Simulation summary

HISS run on N_O near the a-HfO2/a-InGaZn4O7 interface, 2.7 angstroms inside the InGaZn4O7 (amorphous) from interface 1 (remark: one site in one model; shallow levels aren't counted; includes a wider rearrangement of the stack) finished: thermodynamically stable charge state with EF at the valence band maximum of amorphous InGaZn4O7 = 3 e, stable charge state at the CBM of amorphous InGaZn4O7 = -1 e
DFT (r2SCAN) run on N_O near the a-Al2O3/a-InGaZn4O7 interface, 6.4 angstroms inside the InGaZn4O7 (amorphous) from interface 1 (remark: one site in one model; shallow levels aren't counted; includes a wider rearrangement of the stack) finished: thermodynamically stable charge state with EF at the valence band maximum of amorphous InGaZn4O7 = 3 e, stable charge state at the CBM of amorphous InGaZn4O7 = -1 e